DFT results

According to HSE06, InSnSb (P63mc) (-2.4% uniaxial strain along [0001]) has a strain-induced change in total energy of 2.240 meV atom⁻¹ and a uniaxial normal stress (compression negative) of -1.012 GPa.
At the LDA level, the Mo-Co-Rh-Ga compound MoCoRh5Ga (#47) shows a near-Fermi-level density of states (DOS, window half-width ≈ 0.2 eV) of 0.755 states/eV per atom.